TlCuAsO4 (C2/c) | r2SCAN | formation energy per atom -1.1 eV atom⁻¹
As₂Ca₃P (P6̄2m) | r2SCAN+rVV10 | formation energy per atom -1.3 eV atom⁻¹
Li₄O₄Ti (Cmcm) | r2SCAN | formation energy per atom -2.6 eV atom⁻¹
BaCuF₇Fe (Cc) | r2SCAN+U | formation energy per atom -2.9 eV atom⁻¹
O₃W (P6₃/mcm) | r2SCAN | formation energy per atom -2.3 eV atom⁻¹; vs expt.: O3W (P21/c): formation enthalpy = -200 kcal/mol, or -2.17 eV/atom
KLiO (Cmce) | r2SCAN | formation energy per atom -1.6 eV atom⁻¹
NiO₇P₂Sr (P2₁/c) | r2SCAN+U | formation energy per atom -2.6 eV atom⁻¹
Zn2NF (Pna21) | r2SCAN | formation energy per atom -1.0 eV atom⁻¹